{"compound": "N dopant on the O site at the 180° (010) domain wall in orthorhombic Pca2_1 Hf₀.₅Zr₀.₅O₂", "system": "tetragonal pattern maintained, in-register polar layers, cation planes alternating along the c axis, defect charge -1, position (0.25, 0.75, 0.25) in nonpolar parent coordinates, O site with CN = 3, DW area per defect 53 Å²", "method": "r²SCAN on r²SCAN+rVV10 geometries", "remark": "not checked against measurements; the wall slides freely from some places; the wall is held partway through a step, so it depends on the defects' spacing; uncorrected for its images' field, which can attract the wall", "binding energy to the wall (positive if they attract) [eV]": 0.200}
{"compound": "aqueous Si-C bond scission in SiF₃-CH₃ (low-k OSG cluster model) by 2 HF", "system": "3 extra explicit H2O, [preassociated etchant] = 1 M, associative mechanism", "method": "DLPNO-CCSD(T)/CBS//B3LYP-D4 plus ωB97M-V/SMD solvation", "remark": "this method missed its lab check; the change with temperature is unreliable", "log10 of the Eyring rate per bond in s⁻¹ (80 °C, 1 mol/L of preassociated etchant)": -11.1}
{"compound": "non-crystalline In–Ga–Zn oxide with [In]:[Ga]:[Zn] = 2:1:2", "system": "In atom (bonded to 5 O; 2.74 Å from the defect) at interstitial H (charge -1; as a hydroxyl; nearest metals Zn at 2.6 Å, In at 2.7 Å, In at 2.7 Å, Zn at 2.9 Å and In at 2.9 Å)", "method": "HSE06 on r²SCAN geometries", "remark": "such values missed their lab check, which had only other elements; a learned potential made the glass; it may ionize in a larger cell; metals trap two of the electrons, and in HSE06 such forms are almost never as stable as charge +1", "quadrupole coupling C_Q of ¹¹⁵In [MHz]": 247}
{"compound": "one Au adatom on free-standing graphene with an isolated C vacancy at a biaxial tensile strain of 6%", "system": "at the top of the penetration barrier", "method": "r²SCAN+rVV10", "distance from the sheet's mid-plane [Å]": 0.00, "Bader charge of Au [e]": 0.45, "Hirshfeld moment of Au [μB]": 0.10, "net spin moment [μB]": 1, "shortest Au-C distance [Å]": 1.89, "deformation energy of the sheet [eV]": 1.11}
{"compound": "F-terminated Si(100)-(2×1) (one F per dimer atom)", "system": "etch step (*Ge)2(*GeF)SiF + HF(g) → (*Ge)(*GeF)SiF2 + *GeH (HF breaking the Si-Ge back bond; Ge in place of three of the site's Si neighbours), 1.18 nm² supercell", "method": "transition-state theory on HSE06-D3(BJ)//r²SCAN+rVV10 with a ωB97M-V cluster correction", "remark": "r2SCAN+rVV10 missed its lab check on barriers", "log10 of the rate of crossing the barrier in s⁻¹ (from the gas at 1 Torr, per free site, 25 °C)": -18.0, "log10 of the rate of crossing the barrier in s⁻¹ (from the gas at 1 Torr, per free site, 250 °C)": -9.1, "log10 of the rate of crossing the barrier in s⁻¹ (from the gas at 1 Torr, per free site, 600 °C)": -4.2, "log10 of the rate constant of crossing the barrier in s⁻¹ (from the adsorbed state, 25 °C)": -14.0, "log10 of the rate constant of crossing the barrier in s⁻¹ (from the adsorbed state, 250 °C)": -2.9, "log10 of the rate constant of crossing the barrier in s⁻¹ (from the adsorbed state, 600 °C)": 2.9}
{"compound": "otherwise unpassivated Si(001)-(2×1)", "system": "reaction Cl* + H* → HCl(g) (recombinative desorption) at neighbouring atoms of two dimers in one row (Ge-Cl and Ge-H), surface cell area 2.36 nm²", "method": "r²SCAN+rVV10", "zero-point correction to the activation barrier [eV]": -0.07}
{"compound": "Mn substituting for Ru at the Σ5 (310)[001] symmetric tilt grain boundary in CsCl-type RuAl", "system": "3.55 solute atoms per nm²", "method": "PBEsol + Landauer transport", "remark": "the same calculation in r2SCAN missed its lab check on pure metals' clean boundaries; what a magnetic solute adds depends strongly on the functional; may not be converged", "specific resistance added to the clean boundary's [fΩ m²]": -0.040, "specific resistance [fΩ m²]": 2.20, "mean electron reflection probability [%]": 74.3, "Landauer conductance per area [×10¹⁵ S/m²]": 0.3375}
{"compound": "the gas-phase dissociative electron attachment e⁻ + Ni(EtCp)F → Ni(EtCp) + F⁻", "method": "PBE0-D3(BJ)//ωB97X-D3(BJ)", "remark": "not checked against measurements", "thermochemical threshold energy at 0 K [eV]": 2.01}
{"compound": "InGaZnO₄ in a low-density amorphous state at 5.53 g/cm³", "system": "Ga atom (bonded to 4 O; 3.66 Å from the defect) at an O vacancy (charge +2; the missing O was bonded to 2 In and 1 Ga; nearest metals In at 2.2 Å, Ga at 2.3 Å, In at 2.4 Å, In at 3.3 Å and Ga at 3.6 Å)", "method": "LAK on r²SCAN geometries", "remark": "such values missed their lab check; a learned potential made the glass", "quadrupole coupling C_Q of ⁷¹Ga [MHz]": 5.1}
{"compound": "short-circuited Nb(110)/HfO₂(001)/Nb(110) capacitor with a polar Pca2_1 film", "system": "8-cation-layer film, bcc-Nb strained to the film lattice, abrupt monodomain model, polarization referenced to the cubic fluorite phase", "method": "r²SCAN+rVV10", "remark": "not checked against measurements", "out-of-plane zero-field polarization of the structure in the film's middle (counted from cubic fluorite) [μC/cm²]": 58.1, "electric displacement field in the film's middle [μC/cm²]": 58.6, "out-of-plane strain in the film's middle (relative to the bulk at the same in-plane lattice) [%]": -0.3, "mean out-of-plane polar cation-anion offset in the bulk [Å]": 0.29}
{"compound": "wurtzite Al₀.₆₇Sc₀.₃₃N(0001) film sandwiched between two Nb(110) electrodes under short-circuit boundary conditions", "system": "bcc niobium constrained to the film's in-plane cell, ordered alloy 8 cationic layers thick with minority cations along zigzag chains, one domain, sharp interfaces", "method": "LDA on r²SCAN+rVV10 geometries", "remark": "the same calculation in HSE06 missed its lab check; the electrode is strained by up to 5.1%", "electron barrier (interface that the polarization points away from) [eV]": 0.55, "electron barrier (interface that the polarization points toward) [eV]": 0.62, "hole barrier (interface that the polarization points away from) [eV]": 2.22, "hole barrier (interface that the polarization points toward) [eV]": 2.15}
{"compound": "adsorbate-free Cu(111)", "system": "one impact of a neutral 50 eV Ar atom, 0° off normal, aimed 0.1 Å from the uppermost Cu, initial line of flight 0.10 Å from top Cu and 1.36 Å from Cu at depth 2.1 Å, T_sub = 0 K, depth w.r.t. the uppermost host atom (+ below, − above)", "method": "r²SCAN molecular dynamics", "remark": "one trajectory, not a mean", "gain in potential energy (at 166.5 fs) [eV]": 21.37}
{"compound": "O dangling bond (backed by one Si) with added H near the interface of SiO2 on Si(001) (model 3)", "system": "5.4 Å into the a-SiO₂ from interface 1", "method": "r²SCAN", "remark": "one site in one model; shallow levels aren't counted; a lower structure may be missing", "stable charge across the gap of Si [e]": 0.00}
{"compound": "the reaction H2O* + I* → HI* + OH* on Al/Co-terminated CoAl(110)", "method": "rev-vdW-DF2", "O-H distance in the transition state (breaking bond) [Å]": 1.69, "H-I distance in the transition state (forming bond) [Å]": 1.73, "magnitude of the transition state's imaginary frequency (rigid slab) [cm-1]": 310, "net Bader charge on the adsorbate in the transition state [e]": -0.65, "zero-point correction to the forward barrier [eV]": -0.14}
{"compound": "two-atom system of uncharged Ni and Br in free space", "system": "lowest state found, φ defined by V(r) = (Z_1Z_2e²/4πε_0r)φ(r)", "method": "scalar-relativistic r²SCAN", "remark": "not checked against measurements", "screening function (1.2 Å apart)": 0.00309, "screening function (1.3 Å apart)": 0.00198, "screening function (1.4 Å apart)": 0.00119, "screening function (1.5 Å apart)": 0.000632, "screening function (1.6 Å apart)": 0.000233, "screening function (1.8 Å apart)": -0.000241}
{"compound": "Ni(Me-amd)2 adsorbed on Al/Ni-terminated NiAl(110)", "system": "Me-amd: N,N'-dimethylacetamidinate", "method": "RPBE//rev-vdW-DF2", "remark": "the same calculation in rev-vdW-DF2 missed its lab check", "adsorption energy (negative if bound) [eV]": -0.98, "formation energy (against Ni(s), CH4(g), NH3(g) and H2(g)) [eV]": 11.12}